Calculations on Ni14GeSb in No. 123 with r²SCAN yield an atomic volume of 11 Å³/atom.
Calculations on Mg3Pd12Sb in No. 123 with r²SCAN yield a mean Bader effective charge Q_B of Mg of 1.62 e, a mean Bader effective charge Q_B of Pd of -0.46 e and a mean Bader effective charge Q_B of Sb of 0.70 e.
Calculations on Mg5Pd4In in No. 123 with r²SCAN yield an interband ε_2 at 3 eV of 7.6 and an interband ε_2 at 5 eV of 3.7.
With r²SCAN+U, we obtain for SrNiO3 in Pm-3m a real dielectric function ε_1(633 nm) of -2.6 and an imaginary part of the dielectric constant at a wavelength of 633 nm of 4.9.